clean TiN(100) surface, reaction [C5H7O2]* + Mo(NtBu)2(NMe2)2 → NMe2* + [C5H7O2]Mo(NtBu)2(NMe2)* (Mo(NtBu)2(NMe2)2 = bis(tert-butylimido)bis(dimethylamido)molybdenum) at a full inhibitor layer of acetylacetone (enol) (bound by Hacac → C5H7O2* + ½ H2; 3.4 per nm²), 10 Pa gas pressure, 1.78 nm² cell by transition-state theory on optB88-vdW//r2SCAN+rVV10 (remark: not checked against measurements; from a constrained structure, not a true saddle; its electronic state is in doubt; the final products' energy is unknown; with estimated vibrations) => log10 of the net turnover frequency in s⁻¹ at 150 °C, neglecting competing reactions -58.2, log10 of the net turnover frequency in s⁻¹ at 250 °C, neglecting competing reactions -48.4, log10 of the net turnover frequency in s⁻¹ at 350 °C, neglecting competing reactions -41.8
a free-standing (110) film of 7 cation layers cut from monoclinic (P21/c) ZrO2, bare by r2SCAN+rVV10 (remark: not checked against measurements) => ⟨d_bond⟩ in cation layer 7 from the higher-E_vac face 2.079 Å